Calculated properties

At the r2SCAN-L level, In3GaAl8As12 (Cm, no. 8) shows an electron effective mass of 0.10 m_e. According to PBEsol, a (110)-oriented surface of L21 GdCu2In (7.0 Å film) has a calculated band gap of 0.00 eV. According to MS0, a (100)-oriented surface of In5GaP6 (C2, no. 5) (12.3 Å film) (remark: doubtful: it includes the strain energy of another functional's geometry) has a surface energy of 0.70 J/m2. According to PET-MAD-S 1.6 (machine-learned potential), Cd4HgS3Se2 (Imm2, no. 44) has a formation energy of -0.68 eV/atom.